First-principles data

Formula  Symmetry  System  Method  Remark  Result  observed
ZrO2  P42/nmc  (100) surface, 9.0 Å film  HSE06@PBE  -  electron affinity (EA) 1.38 eV  ZrO2 (phase not stated): electron affinity = 2.07 eV
Ga₂Th  P6/mmm, hexagonal  lead dopant on a gallium site, biaxial ε∥ = -0.75% on (0001), doping level 1/16  PET-MAD-S 1.6 (machine-learned potential)  -  substitution energy E_sub 1.54 eV  -
ZnTe (zinc telluride)  -  (1 1 0) surface, 4.3 Å slab  rev-vdW-DF2  -  calculated bandgap 2.21 eV  bulk ZnTe (cubic, F-43m): band gap = 2.28 eV (300 K, direct)
AlCu  R-3m  Zn substituting for Al, 1 in 16  PBEsol  -  a 2.734 Å; unit-cell edge length c 12.19 Å; mean dopant-site bond length (CN = 12) 2.651 Å; per-atom volume change ΔV/V0 -0.300 %  -
GeBi₂Sb₂Te₇  P3m1, trigonal  -  rev-vdW-DF2  -  calculated maximum gap around the Fermi energy 0.251 eV; calculated highest occupied to lowest unoccupied eigenvalue gap 0.251 eV  -
AlIn₃N₄  Cm, monoclinic  oxygen dopant on a nitrogen site (site 3 of 4), sublattice concentration 1/16  PBEsol  -  calculated highest occupied to lowest unoccupied eigenvalue gap 0.000 eV  -
RuWO5  Pmma  Ta substituting for W, 1 in 4  r2SCAN  doubtful  substitution energy E_sub -2.51 eV  -
RuFeS4  P2/m  neutral Fe-on-Ru antisite, under +1.5% of biaxial strain in the (010) plane (on the ordered crystal's own axes), 24-atom cell, from the pure elements  PBE  doubtful: it includes the strain energy of another functional's geometry  formation energy E_f -0.01 eV  -
SnSi₄C₅  R3m, rhombohedral  -  HSE06@PBE  -  calculated maximum gap around the Fermi energy 1.908 eV; calculated highest occupied to lowest unoccupied eigenvalue gap 1.908 eV  -
Rb2B2SeS5  P21  -  PBEsol  -  average electron effective mass 1.35 m0  -
TiPbCl₆  R3, rhombohedral  two-dimensional (2D) nanosheet, thickness of 2 layers  rev-vdW-DF2  doubtful: the cells may differ in a second way, such as a distortion that only some of them made, so their differences needn't come from the stated change  electron affinity (EA) 5.89 eV  -
MoPt2-type VPt2  Immm  (001) surface, 12.6 Å film  PBE  -  D(E) averaged from about 0.2 eV below to about 0.2 eV above EF 1.181 states/eV per atom  -